First-principles data

| Compound | System | Theory | Remark | Result |
|---|---|---|---|---|
| amorphous indium zinc oxide with an atomic In:Zn ratio of 2:1 | In atom (bonded to 5 O; to 6 O without the defect; 2.37 Å from the defect) at an O vacancy holding one H (charge +1; as H on metal; the missing O was bonded to 4 In; nearest metals In at 2.1 Å, In at 2.2 Å, In at 2.4 Å, In at 2.8 Å and Zn at 3.7 Å) | LAK on r2SCAN geometries | such values missed their lab check, which had only other elements; a learned potential made the glass; the structure isn't a minimum in HSE06 | indium-115 quadrupolar coupling C_Q -157 MHz |
| amorphous oxide with a metal composition of In:Ga:Zn = 2:3:1 | In atom (bonded to 5 O at 2.06 to 2.27 Å), non-defective cell, melt-quench realization 6 | HSE06 on r2SCAN geometries | such values missed their lab check, which had only other elements; a learned potential made the glass | indium-115 quadrupolar coupling C_Q -237 MHz |
| amorphous indium zinc oxide with an atomic In:Zn ratio of 5:1 | In atom (with a share of the trapped electrons; neighbours O at 2.12, 2.13, 2.23 and 2.34 Å; nearest metal In at 2.90 Å; 1.53 Å from the defect) at an O vacancy (charge 0; the missing O was bonded to 3 In; nearest metals In at 1.5 Å, In at 1.9 Å, In at 2.7 Å, In at 2.8 Å and Zn at 2.9 Å) | DFT-r2SCAN | such values missed their lab check, which had only other elements; a learned potential made the glass; the sign means little, as η is near 1 | indium-115 quadrupolar coupling C_Q -137 MHz; quadrupolar asymmetry parameter ηQ 0.96 |
| amorphous indium gallium oxide with an atomic In:Ga ratio of 2:1 | In atom (bonded to 4 O; to 5 O without the defect; 2.75 Å from the defect) at two interstitial H from a split H2 (charge 0; as one H on metal and a hydroxyl; the metals nearest to either H are In at 1.8 Å, Ga at 2.6 Å, In at 2.7 Å, In at 2.7 Å and In at 2.8 Å) | HSE06 on r2SCAN geometries | such values missed their lab check, which had only other elements; a learned potential made the glass | indium-115 quadrupolar coupling C_Q -318 MHz |
| amorphous oxide with a metal composition of In:Ga:Zn = 4:1:1 | In atom (bonded to 6 O; 3.97 Å from the defect) at an O vacancy with one H 4.2 Å away (charge -1; as H on metal; the missing O was bonded to 1 In and 2 Ga; the metals nearest to the vacant site are Zn at 1.7 Å, In at 1.8 Å, In at 2.3 Å, In at 2.4 Å and Ga at 3.5 Å) | LAK on r2SCAN geometries | such values missed their lab check, which had only other elements; a learned potential made the glass; metals trap two of the electrons, and in HSE06 such forms are almost never as stable as charge +1 | indium-115 quadrupolar coupling C_Q -177 MHz |
| amorphous In-Ga-Zn oxide (In:Ga:Zn = 3:1:1) | In atom (bonded to 5 O at 2.04 to 2.29 Å), defect-free, quenched sample 8 | DFT-r2SCAN | such values missed their lab check, which had only other elements; a learned potential made the glass | indium-115 quadrupolar coupling C_Q -195 MHz; quadrupolar asymmetry parameter ηQ 0.77 |
| In2O3 in the amorphous phase | In atom (bonded to 5 O; 2.66 Å from the defect) at interstitial H (charge +1; as a hydroxyl; nearest metals In at 2.5 Å, In at 2.6 Å, In at 2.7 Å, In at 2.8 Å and In at 2.9 Å) | DFT-r2SCAN | such values missed their lab check, which had only other elements; a learned potential made the glass; the sign means little, as η is near 1 | indium-115 quadrupolar coupling C_Q -183 MHz; quadrupolar asymmetry parameter ηQ 0.91 |
| amorphous indium gallium oxide with an atomic In:Ga ratio of 3:1 | In atom (bonded to 5 O and 2 H; to 6 O without the defect; 1.86 Å from the defect) at an O vacancy holding two H (charge 0; as two H on metals; the missing O was bonded to 3 In and 1 Ga; nearest metals In at 2.1 Å, Ga at 2.2 Å, In at 2.3 Å, In at 2.4 Å and In at 3.3 Å) | LAK on r2SCAN geometries | such values missed their lab check, which had only other elements; a learned potential made the glass; the sign means little, as η is near 1 | indium-115 quadrupolar coupling C_Q -112 MHz |
| amorphous oxide with a metal composition of In:Ga:Zn = 2:1:3 | In atom (neighbours O at 2.08, 2.08, 2.15, 2.23 and 2.25 Å; nearest metal Ga at 2.91 Å; 2.35 Å from the defect) at an O vacancy (charge +2; the missing O was bonded to 2 In and 1 Zn; nearest metals In at 2.3 Å, In at 2.5 Å, Zn at 2.8 Å, Ga at 2.9 Å and Ga at 3.0 Å) | LAK on r2SCAN geometries | such values missed their lab check, which had only other elements; a learned potential made the glass | indium-115 quadrupolar coupling C_Q -234 MHz; quadrupolar asymmetry parameter ηQ 0.30 |
| amorphous oxide with a metal composition of In:Ga:Zn = 5:1:3 | In atom (bonded to 5 O; to 6 O without the defect; 2.35 Å from the defect) at an O vacancy (charge +2; the missing O was bonded to 2 In and 2 Zn; nearest metals Zn at 1.8 Å, Zn at 2.0 Å, In at 2.4 Å, In at 2.4 Å and Ga at 3.1 Å) | LAK on r2SCAN geometries | such values missed their lab check, which had only other elements; a learned potential made the glass; includes a lasting rearrangement of the glass | indium-115 quadrupolar coupling C_Q 220 MHz |
| amorphous oxide with a metal composition of In:Ga:Zn = 10:1:1 | In atom (bonded to 5 O at 2.11 to 2.17 Å), non-defective cell, melt-quench realization 6 | HSE06 on r2SCAN geometries | such values missed their lab check, which had only other elements; a learned potential made the glass | indium-115 quadrupolar coupling C_Q 267 MHz |
| amorphous oxide with a metal composition of In:Ga:Zn = 3:2:1 | In atom (bonded to 5 O; 2.85 Å from the defect) at interstitial H (charge +1; as a hydroxyl; nearest metals In at 2.5 Å, Zn at 2.5 Å, Zn at 2.8 Å, In at 2.9 Å and In at 3.0 Å) | LAK on r2SCAN geometries | such values missed their lab check, which had only other elements; a learned potential made the glass | indium-115 quadrupolar coupling C_Q -323 MHz |
| amorphous indium zinc oxide with an atomic In:Zn ratio of 1:1 | In atom (bonded to 4 O; 2.97 Å from the defect) at an O vacancy holding one H (charge +1; as H on metal; the missing O was bonded to 2 In and 2 Zn; nearest metals Zn at 1.9 Å, In at 2.1 Å, Zn at 2.6 Å, In at 3.0 Å and In at 3.6 Å) | DFT-r2SCAN | such values missed their lab check, which had only other elements; a learned potential made the glass | indium-115 quadrupolar coupling C_Q -341 MHz; quadrupolar asymmetry parameter ηQ 0.73 |
| amorphous indium zinc oxide with an atomic In:Zn ratio of 1:3 | In atom (bonded to 5 O; 2.48 Å from the defect) at interstitial H (charge -1; as a hydroxyl; nearest metals In at 2.4 Å, In at 2.5 Å, Zn at 2.6 Å, Zn at 2.8 Å and In at 3.0 Å) | DFT-r2SCAN | such values missed their lab check, which had only other elements; a learned potential made the glass; it may ionize in a larger cell; metals trap two of the electrons, and in HSE06 such forms are almost never as stable as charge +1 | indium-115 quadrupolar coupling C_Q 150 MHz; quadrupolar asymmetry parameter ηQ 0.11 |